DFT results

Task: estimate the TM result for rhombohedral MnS6Y2Zr (R3).
Answer: theoretical band gap 1.3 eV